Sb2Te2Se, nanosheet, biaxially strained in plane by +4% / HSE06@PBE / ionisation energy: 5.30 eV
NiBr2 (nickel(II) bromide), nanosheet / SCAN / ionisation energy: 6.53 eV
BiPS3, nanosheet / TPSS / ionisation energy: 5.62 eV
MoTe2, sheet / hybrid DFT (HSE06) / ionisation energy: 5.19 eV
Mo3S4Se2, nanosheet, biaxially strained in plane by +0.5% / DFT (r2SCAN) (remark: doubtful) / ionisation energy: 6.14 eV
MoS2 (molybdenum disulphide), nanosheet, uniaxially strained by +0.5% along a shortest lattice vector / DFT (PBE) / ionisation energy: 5.91 eV
Bi2InSb3Te9, sheet / HSE06@PBE (remark: doubtful) / ionisation energy: 5.15 eV
PtSe2 (platinum diselenide), nanosheet, in-plane uniaxial ε = -0.5%, ⊥ shortest lattice translation / DFT (PBEsol) / ionisation energy: 5.68 eV
GeSe, sheet, +1.5% biaxial strain in its plane / RPBE (remark: doubtful: it relaxed to a cell whose proportions differ from the given one's by over 8%) / ionisation energy: 4.98 eV
CdCl2, sheet / WC / ionisation energy: 8.04 eV
Bi3SbSe2Te4, nanosheet, biaxially strained in plane by +1.5% / RPBE (remark: doubtful) / ionisation energy: 5.70 eV
ordered WS1.5Se0.5, nanosheet / MS2 (remark: doubtful) / ionisation energy: 5.90 eV
Sn3Ge5S4Se4, sheet, +3% biaxial strain in its plane / DFT (PBEsol) (remark: doubtful) / ionisation energy: 4.99 eV
GeC, sheet / MS2 / ionisation energy: 4.93 eV
CoCl2 (cobalt(II) chloride), nanosheet, uniaxially strained by +0.75% along a shortest lattice vector / DFT (r2SCAN) / ionisation energy: 6.95 eV
HfSSe, nanosheet / MS2 / ionisation energy: 6.06 eV
TlGaTe2 (thallium gallium telluride), nanosheet, in-plane uniaxial ε = +1.5%, ⊥ shortest lattice translation / DFT (PBEsol) (remark: doubtful) / ionisation energy: 4.75 eV
ordered Hf0.5Zr0.5Se2, nanosheet, uniaxially strained by -3% along a shortest lattice vector / DFT (PBE) / ionisation energy: 5.33 eV
MgAl2H8, sheet, +1% biaxial strain in its plane / DFT (r2SCAN) / ionisation energy: 8.16 eV
GeBi2S4, nanosheet / SCAN (remark: doubtful) / ionisation energy: 6.32 eV
WMoO6, sheet / HSE06@PBE (remark: doubtful) / ionisation energy: 9.27 eV
MoSeTe, nanosheet / DFT (PBEsol) (remark: doubtful) / ionisation energy: 4.85 eV
WTe2 (tungsten ditelluride), nanosheet / HSE06@PBE / ionisation energy: 4.78 eV
ordered Hg0.5Zn0.5Cl2, nanosheet, in-plane uniaxial ε = +0.75%, ⊥ shortest lattice translation / revPBE / ionisation energy: 7.50 eV
SnGeSe2, sheet, +4.5% biaxial strain in its plane / r²SCAN+rVV10 / ionisation energy: 5.33 eV
WMoSe4, sheet / DFT (PBE) / ionisation energy: 5.22 eV
GeBi2STe3, nanosheet, in-plane uniaxial ε = +4.5%, ⊥ shortest lattice translation, other dimensions kept constant / hybrid DFT (HSE06) (remark: doubtful: the k-points may have missed a band edge, or a crossing of bands) / ionisation energy: 5.64 eV
GeBrI, nanosheet / HSE06@PBE (remark: doubtful) / ionisation energy: 6.72 eV
SnSb2Te4, sheet, +3% biaxial strain in its plane / HSE06@PBE (remark: doubtful: the k-points may have missed a band edge, or a crossing of bands) / ionisation energy: 5.31 eV
GeSb2Se2Te2, nanosheet / HSE06@PBE (remark: doubtful) / ionisation energy: 6.16 eV
GeBi2Te4, nanosheet / PW91 / ionisation energy: 5.18 eV
In6TeSSe4, nanosheet / PBE+D3(BJ) (remark: doubtful) / ionisation energy: 5.29 eV